{"formula": "Al3P2As", "sg": "No. 156", "case": "under biaxial strain of +0.75% in the (0001) plane", "xc": "PBEsol", "elastic strain energy [meV atom⁻¹]": 1.286, "average in-plane stress (tensile positive) [GPa]": 1.301}